YbVO4 in I41/amd, at 600 K | r²SCAN | median free path (heat carriers) 8.4 nm | median speed (heat carriers) 2.8 km/s | median lifetime (heat carriers) 3.0 ps
barium nickel tantalate (Ba3NiTa2O9) in P-3m1, 300 K | r2SCAN+U | lattice thermal conductivity (a) 6.4 W/(m K) | lattice thermal conductivity (b) 6.4 W/(m K) | lattice thermal conductivity (c) 5.3 W/(m K)
strontium copper oxide Sr4Cu2O7 in P2_1/c | r²SCAN | computed band gap 1.1 eV
rhodium tin sulfide RhSnS in P2_1/c, conduction electrons | r2SCAN + SOC (remark: The undoped crystal's own electrons and holes change the coefficient by 10 μV/K or more up to 10¹⁹ per cm³ at 300 K, up to 10²⁰ at 600 K and up to 10²¹ at 900 K, and the second set's often at heavier doping and lower temperature too. Those values, of which some even have their sign reversed, hang on the gap, and on giving electrons and holes the same relaxation time. r2SCAN usually makes a gap too narrow. HSE06 gives these bands a gap of 0.53 eV) | Seebeck coefficient at 600 K (doping 1e+18 per cm³) 188 μV/K | Seebeck coefficient at 600 K (doping 1e+19 per cm³) 116 μV/K | Seebeck coefficient at 600 K (doping 1e+20 per cm³) -269 μV/K | Seebeck coefficient at 600 K (doping 1e+21 per cm³) -162 μV/K
Mn5Ge3 in P63/mcm | r²SCAN | thermal pressure at 300 K (a) 4.6 MPa/K | thermal pressure at 300 K (b) 4.6 MPa/K | thermal pressure at 300 K (c) 6.7 MPa/K
Sr2YFeO5 in Cmc21, at 600 K | r2SCAN+U | frequency below which heat is carried in 100 nm grains (50%) 73 cm-1 | frequency below which heat is carried in 100 nm grains (90%) 259 cm-1
sulvanite-type Cu3TaS4 in P-43m, Ta 4f7/2 core level | HSE06 | binding energy from the valence band top 22.82 eV
Cu4CdZnSn2S8 in P-42m, p-type conduction | r2SCAN + SOC (remark: The undoped crystal's own electrons and holes change the coefficient by 10 μV/K or more up to 10¹⁹ per cm³ at 600 K and up to 10²⁰ at 900 K, and the second set's often at heavier doping and lower temperature too. Those values, of which some even have their sign reversed, hang on the gap, and on giving electrons and holes the same relaxation time. r2SCAN usually makes a gap too narrow. HSE06 gives these bands a gap of 1.13 eV) | Seebeck coefficient at 600 K (doping 1e+18 per cm³) -98 μV/K | Seebeck coefficient at 600 K (doping 1e+19 per cm³) 392 μV/K | Seebeck coefficient at 600 K (doping 1e+20 per cm³) 296 μV/K | Seebeck coefficient at 600 K (doping 1e+21 per cm³) 123 μV/K